First-principles data

rVV10+U+SOC predicts that SnCeO₄ (space group P4/mmm) (-3% biaxial strain in the (001) plane) has a calculated band gap of 0.53 eV.